Calculated properties

ordered MgSn0.5Ge0.5N2 (Pmn21) / r2SCAN+rVV10 / bulk elastic modulus: 150 GPa
Hg4ZnSe5 (R3m) / HSE / calculated minimum direct band gap: 0.10 eV / calculated band gap with SOC: 0.00 eV
Cd2SbBr (I-42d) / r2SCAN+rVV10 / ΔHf: -0.36 eV per atom
RbAlSiO4 (100) surface (Pnma) / r²SCAN / ionisation energy: 5.24 eV
Hf4GaC2 (P63/mmc) / r²SCAN / surface energy γ of the lowest-energy face in its most stable termination: 1.91 J m⁻² / work function ϕ of the energetically favoured termination of the easiest-to-form crystal face: 4.69 eV
HfSi2O6 (C2/c), (11-1) surface / r²SCAN / ionization energy (IE) calculated with a semilocal XC functional: 8.72 eV / electron affinity (semilocal DFT): 2.50 eV
K2Na2OBr2 (I4/mmm) / evGW0 from r2SCAN / smallest direct gap from eigenvalue self-consistent GW0: 4.59 eV
Y6In2O (Fm-3m) / r2SCAN+rVV10 / surface energy γ of the lowest-energy face in its most stable termination: 1.05 J m⁻² / work function ϕ of the energetically favoured termination of the easiest-to-form crystal face: 3.48 eV
Ca2AgAu2 (Immm), (101) surface / r²SCAN / surface energy per unit area: 0.84 J m⁻²
Ag2MgSiTe4 (I-4) / r2SCAN+rVV10 / bulk elastic modulus: 46 GPa
C54 TiGe2 (131) surface (Fddd) / the study of adsorption in BEEF-vdW (on RPBE's structures) / σ(E_ads) of CO from the BEEF-vdW ensemble: 0.17 eV
GdHg2Sn (Fm-3m) / r²SCAN / cell volume per atom: 24.8 Å³/atom
beta-ZnP2, substitutional B on the P site (B_P) / r2SCAN, against HSE06's band edges / acceptor energy level EA measured from the top of the valence band: 0.91 eV / ionization energy of the deepest defect level, measured from the nearer band edge: 0.54 eV
Mg7In8MoF40 (P-1) / r²SCAN / rigidity modulus: 36 GPa / Young's modulus E: 95 GPa
Ta6S (P-1) / r²SCAN / bulk elastic modulus: 206 GPa
Fe3Ni4Ga (P4/mmm), neutral missing Fe atom (v_Fe) / r²SCAN / change in net spin moment caused by a single vacancy: -3.2 μB